DFT results

Task: estimate the r2SCAN+U result for orthorhombic nickel gallate (NiGa2O4) (Imma, no. 74).
Answer: net magnetic moment μ 0.00 μB/atom

Task: estimate the r2SCAN+rVV10 result for the (110) facet of indium(III) antimonide (InSb).
Answer: E_vac − E_VBM 4.73 eV
As measured, the (110) surface of InSb (F-43m) has an ionisation energy of 4.77 eV (single crystal, (110) face, photoelectric threshold).

Q: What does r2SCAN+U+rVV10 give for VBrF2 (C2/m)?
A: The shear modulus is 20 GPa and the modulus of elasticity is 50 GPa.

Q: What does r2SCAN+rVV10 give for trigonal mercury telluride HgTe4 (P3121, no. 152)?
A: The volume is 32.8 A^3/atom.

Q: What does r²SCAN give for a hexagonal tantalum vanadium silicide Ta2V3Si(11-22) slab (P63/mmc, no. 194)?
A: The surface formation energy is 2.69 J/m^2.

Q: What does r²SCAN give for Hf2TcB2 (P4/mbm)?
A: The spin polarization P of the electric current (P < 0 for minority spin) is 0.00 %, the lowest Drude plasma frequency in any crystal direction is 2.83 eV, the highest Drude plasma frequency along any direction is 5.59 eV, the product of bulk resistivity and electron mean free path is 19.0 10⁻¹⁶ Ω m², the ρλ along the best axis is 9.5 10⁻¹⁶ Ω m² and the highest ρλ among the transport axes is 37.9 10⁻¹⁶ Ω m².

Q: What does isotropic Eliashberg theory in r2SCAN give for Zr4Al2C5 (P-3m1)?
A: The superconducting critical temperature T_c (isotropic Migdal–Eliashberg, r2SCAN) is 18.7 K.

Task: estimate the HSE06 result for orthorhombic tetraindium triselenide (In4Se3) (Pnnm, no. 58).
Answer: calculated E_gap 0.69 eV
Measurements on it find a band gap of 0.65 eV.